First-principles data

We ran vdW-DF on rhombohedral NbSiC2 (R3m, #160) and found that its density of states within about 0.2 eV of the Fermi level is 0.472 states/eV per atom and its mean Fermi velocity is 3.336 10⁵ m/s.
We ran vdW-DF-cx on trigonal GeSi4C (P3m1, #156) (+1% biaxial strain in the (0001) plane) and found that its density of states within about 0.2 eV of the Fermi level is 0.125 states/eV per atom.
When WSiC2 (R3m) is calculated with LDA, the density of states within about 0.2 eV of the Fermi level is 0.390 states/eV per atom and the mean Fermi velocity is 3.427 10⁵ m/s.
We ran GGA-PBE on CrSi (P63/mmc) and found that its density of states within about 0.2 eV of the Fermi level is 0.520 states/eV per atom, its mean Fermi velocity is 2.216 10⁵ m/s, its spin polarisation near the Fermi level is 48.74 %, its largest spin moment on one atom is 1.847 μB and its energy relative to the P213 structure is 739.5 meV/atom.
When cubic VSe (vanadium(II) selenide) (Fm-3m, #225) (started as rocksalt) is calculated with LDA (remark: not the ground state), the density of states within about 0.2 eV of the Fermi level is 1.607 states/eV per atom, the mean Fermi velocity is 1.997 10⁵ m/s, the spin polarisation near the Fermi level is 83.11 % and the largest spin moment on one atom is 2.631 μB.
We ran BLYP on PtPd2NiSi4 (Pm) (+2% biaxial strain in the (010) plane, other dimensions held) and found that its density of states within about 0.2 eV of the Fermi level is 0.286 states/eV per atom.
We ran GGA-PBE on trigonal In2AuPd2Ag (P3m1, #156) and found that its density of states within about 0.2 eV of the Fermi level is 0.374 states/eV per atom.
When monoclinic Mo2NbZr (P2/m, #10) is calculated with GGA-PBE, the density of states within about 0.2 eV of the Fermi level is 1.119 states/eV per atom.
When tetragonal Ga2PSb (P4/mmm, #123) is calculated with revPBE, the density of states within about 0.2 eV of the Fermi level is 0.530 states/eV per atom.
We ran GGA-PBE on orthorhombic VTiZr2Si4 (Pmmm, #47) and found that its density of states within about 0.2 eV of the Fermi level is 0.549 states/eV per atom.
When ThCr2Si2-type Pd2BaAs2 (+3.6% biaxial strain in the (001) plane, other dimensions held) is calculated with revPBE, the density of states within about 0.2 eV of the Fermi level is 0.454 states/eV per atom.
We ran RPBE on orthorhombic Co3VZr2Si3 (Amm2, #38) (on the lattice of Zr2VRu3Si3) and found that its density of states within about 0.2 eV of the Fermi level is 0.851 states/eV per atom, its spin polarisation near the Fermi level is -28.46 % and its largest spin moment on one atom is 0.466 μB.
When orthorhombic NiCoSi2 (Pmn21, #31) (+3% biaxial strain in the (100) plane, other dimensions held) is calculated with GGA-PBEsol, the density of states within about 0.2 eV of the Fermi level is 0.380 states/eV per atom, the energy relative to the unstrained cell is 27.07 meV/atom and the mean in-plane stress, positive in tension is 11.61 GPa.
When hexagonal MoN (molybdenum mononitride) (P63/mmc, #194) (-1% biaxial strain in the (0001) plane) is calculated with PW91, the density of states within about 0.2 eV of the Fermi level is 0.365 states/eV per atom.
We ran LDA on orthorhombic NiZrSi2 (Pmn21, #31) and found that its density of states within about 0.2 eV of the Fermi level is 0.304 states/eV per atom.
When hexagonal CuTi (P-6m2, #187) (at 2.5 GPa) is calculated with GGA-PBE, the density of states within about 0.2 eV of the Fermi level is 1.032 states/eV per atom and the mean Fermi velocity is 3.006 10⁵ m/s.
When TaN (P63/mmc) is calculated with LAK, the density of states within about 0.2 eV of the Fermi level is 0.119 states/eV per atom.
When tetragonal Pb4Pt (P4/nbm, #125) (-2.25% biaxial strain in the (100) plane, other dimensions held) is calculated with GGA-PBE, the density of states within about 0.2 eV of the Fermi level is 0.504 states/eV per atom, the energy relative to the unstrained cell is 9.918 meV/atom and the mean in-plane stress, positive in tension is -2.645 GPa.
When orthorhombic W3Ta2 (Fmmm, #69) (-1.2% biaxial strain in the (010) plane) is calculated with PW91, the density of states within about 0.2 eV of the Fermi level is 0.510 states/eV per atom.
When ε-dititanium nitride is calculated with LDA, the density of states within about 0.2 eV of the Fermi level is 0.481 states/eV per atom.
When LaTiO2Te (P4/mmm) is calculated with GGA-PBE, the density of states within about 0.2 eV of the Fermi level is 0.446 states/eV per atom and the spin polarisation near the Fermi level is 7.49 %.
We ran LDA on hexagonal rhenium diboride (P63/mmc, #194) (+2% uniaxial strain along [1-100], other dimensions held) and found that its density of states within about 0.2 eV of the Fermi level is 0.214 states/eV per atom.
When TaNbCo6 (P-6m2) (+1.5% uniaxial strain along [11-20]) is calculated with GGA-PBE, the density of states within about 0.2 eV of the Fermi level is 1.007 states/eV per atom, the energy relative to the unstrained cell is 2.513 meV/atom and the uniaxial stress, positive in tension is 4.457 GPa.
We ran PW91 on ScSn3Si4 (Pm-3m) (+1.5% biaxial strain in the (001) plane, other dimensions held) and found that its density of states within about 0.2 eV of the Fermi level is 0.625 states/eV per atom.